{"compound": "NbW2Mo", "space_group": "Pm", "system": "2 GPa", "method": "DFT (r2SCAN)", "lattice parameter a [Å]": 2.756, "b lattice parameter [Å]": 4.501, "lattice parameter c [Å]": 5.297, "crystallographic density D_x [g cm⁻³]": 14.27, "mean NN distance [Å]": 2.751, "shortest Mo–neighbor distance in the first coordination shell [Å]": 2.749}